Calculated properties

At the r2SCAN level, CsCuTiSe3 (P21/m, #11) shows a r2SCAN gap without the coupling of 0.20 eV.

According to r2SCAN, Ti10Nb4Ga (C2/m, #12) has a states at the Fermi level per eV per atom of its element (Ti 3d) of 1.12, a states at the Fermi level per eV per atom of its element (Nb 4d) of 0.97, a states at the Fermi level per eV per atom of its element (Ga 4s) of 0.039 and a states at the Fermi level per eV per atom of its element (Ga 4p) of 0.30.